Within r2SCAN+rVV10, Cs$_{4}$TlI$_{5}$ (space group I4, #79) is found to have an electron mass (along c) of 0.21 m_e.
Ba$_{2}$BiCu$_{2}$S$_{5}$ (space group C2/m, #12) was studied in r2SCAN, where its shear modulus equals 26.4 GPa, its Young's modulus equals 68.3 GPa, its Poisson ratio equals 0.29, its density equals 5.41 g/cm³, its hydrostatic bulk modulus equals 54.1 GPa and its universal anisotropy index equals 0.45.
LaIrAuSn$_{2}$ (space group P4/nmm, #129) was studied in r2SCAN, where its mean Bader basin volume (La) equals 23.2 Å³, its mean Bader basin volume (Ir) equals 26.4 Å³, its mean Bader basin volume (Au) equals 25.2 Å³ and its mean Bader basin volume (Sn) equals 20.5 Å³.
Y4Rh7Bi6 (space group Im-3m) was studied in r2SCAN, where its field gradient Vzz (Y) equals 11.8 ×10²¹ V/m², its field gradient's asymmetry (Y) equals 0.00, its field gradient Vzz (Bi) equals 20.2 ×10²¹ V/m², its field gradient's asymmetry (Bi) equals 0.00, its quadrupole coupling size (Bi) equals 206 MHz and its highest NQR line (Bi) equals 34.4 MHz.
Within r2SCAN, NdMoBO$_{6}$ (space group P2$_{1}$/c, #14) (remark: 4f levels left out) is found to have a gap slope with pressure of -66.3 meV/GPa, a theoretical gap slope with log volume of 5.28 eV and a hydrostatic bulk modulus of 79.6 GPa.
Within HSE06, Tl$_{2}$CrUS$_{4}$ (space group P2/m, #10) is found to have a theoretical band gap of 0.07 eV.
Within r2SCAN, the 121Sb Mössbauer spectrum of Ba$_{3}$NiSb$_{2}$O$_{9}$ (space group P-3m1, #164) is found to have an isomer shift against InSb (Sb) of 7.66 mm/s, a quadrupole coupling (Sb) of -2.01 mm/s, a field gradient Vzz (Sb) of 4.59 ×10²¹ V/m² and a field gradient's asymmetry (Sb) of 0.06.
CmHBr2 (space group P63/mmc) was studied in r2SCAN+rVV10, where its theoretical band gap equals 3.10 eV.